Computed values

crystal & system & theory & remark & result \\
\hline
isolated Re⁰–Ir⁰ atom pair & lowest-energy electronic solution found, vs. two non-interacting atoms & scalar-relativistic Hartree-Fock & not checked against measurements & interaction energy (1 Å apart) 296.7 eV \\
an isolated pair of neutral Re and Os atoms & lowest electronic state found, relative to the separate atoms & scalar-relativistic LDA & not checked against measurements & interaction energy (1 Å apart) 279.8 eV \\
an isolated pair of neutral La and Re atoms & lowest electronic state found, relative to the separate atoms & scalar-relativistic Hartree-Fock & not checked against measurements; lacks spin-orbit coupling, which matters here & interaction energy (1.1 Å apart) 205.7 eV; interaction energy (1.2 Å apart) 130.0 eV; interaction energy (1.3 Å apart) 82.48 eV; interaction energy (1.4 Å apart) 52.43 eV; interaction energy (1.5 Å apart) 33.33 eV; interaction energy (1.6 Å apart) 21.25 eV \\
isolated Re⁰–Tl⁰ atom pair & lowest-energy electronic solution found, vs. two non-interacting atoms & scalar-relativistic MP2 & not checked against measurements & interaction energy (0.45 Å apart) 7974.8 eV; interaction energy (1 Å apart) 347.9 eV; interaction energy (1.1 Å apart) 222.3 eV \\
homonuclear pair of neutral lutetium atoms in isolation & lowest-energy electronic solution found, vs. two non-interacting atoms & scalar-relativistic Hartree-Fock & not checked against measurements & interaction energy (0.4 Å apart) 9596.0 eV; interaction energy (0.45 Å apart) 6622.9 eV; interaction energy (0.5 Å apart) 4702.2 eV; interaction energy (0.6 Å apart) 2412.4 eV; interaction energy (0.7 Å apart) 1296.7 eV; interaction energy (0.8 Å apart) 731.8 eV \\
an isolated pair of neutral Lu and Re atoms & lowest electronic state found, relative to the separate atoms & scalar-relativistic LDA & not checked against measurements; lacks spin-orbit coupling, which matters here & interaction energy (1.1 Å apart) 149.3 eV; interaction energy (1.2 Å apart) 88.64 eV; interaction energy (1.3 Å apart) 52.00 eV; interaction energy (1.4 Å apart) 29.60 eV; interaction energy (1.5 Å apart) 16.01 eV; interaction energy (1.6 Å apart) 7.976 eV \\